Computed values

compound  symmetry  functional  remark  result
AlIrHfMg  F-43m, no. 216  r²SCAN  -  harmonic mean of the directional hole effective masses 0.613 m_e
Ge5S4Se  R-3m, no. 166  HISS+SOC  doubtful  harmonic mean of the directional hole effective masses 0.046 m_e
Be2Na2AsP  C2/m, no. 12  r²SCAN  -  harmonic mean of the directional hole effective masses 0.381 m_e; highest Γ-point phonon frequency of the simulation cell 642.8 cm⁻¹; mixing energy relative to NaBeP and NaBeAs in the P63/mmc structure 2.682 meV atom⁻¹
BiZnCsF6  P312, no. 149  GGA-PBEsol  doubtful: two programs disagree under PBEsol  harmonic mean of the directional hole effective masses 5.893 m_e
Ag2In2TeSe3  C2  TASK  -  harmonic mean of the directional hole effective masses 0.294 m_e
Sr2TeBr2  R-3m, no. 166  r²SCAN+D3(BJ)  -  harmonic mean of the directional hole effective masses 0.753 m_e
TaFeSrBaO6  F-43m, no. 216  LDA+U  not the ground state; doubtful  harmonic mean of the directional hole effective masses 0.681 m_e
Cs2AcLaS4  P2/m  r²SCAN  doubtful  harmonic mean of the directional hole effective masses 1.736 m_e
PbZn4Se5  Imm2  GLLB-SC  doubtful  harmonic mean of the directional hole effective masses 0.797 m_e
SrKP  F-43m, no. 216  GGA-PBEsol  doubtful  harmonic mean of the directional hole effective masses 1.311 m_e
PbGe2SeTe2  P3m1, no. 156  rVV10  -  harmonic mean of the directional hole effective masses 0.285 m_e; Hill shear modulus 19.08 GPa; Young's modulus (Voigt–Reuss–Hill average) 48.26 GPa; elastic stiffness constant C11 76.72 GPa; elastic stiffness constant C12 20.39 GPa
Zn3Mg3S2Te4  P1, no. 1  DFT-LDA  doubtful  harmonic mean of the directional hole effective masses 0.604 m_e